DFT results

With GFN1-xTB (tight binding), we obtain for ordered Ge₀.₁Sn₀.₉ [R3m] a K0 of 59 GPa. Calculations on ordered Cd₀.₅Zn₀.₅S₀.₇₅Se₀.₂₅ [P3m1] with Stillinger-Weber (force field) yield a K0 of 74 GPa. Calculations on ordered AgTa₀.₅Nb₀.₅O₃ [P4/m] with MACE-MPA-0 (machine-learned potential) yield a K0 of 160 GPa. With GGA-PBEsol, we obtain for L12 LaTl3 [Pm-3m] a K0 of 50 GPa.